First-principles data

Calculations on the (100) OSc₃Zn surface [Pm3̄m, cubic] (terminated by Sc₂O over ScZn) with DFT-r2SCAN yield a work function Φ of 3.27 eV.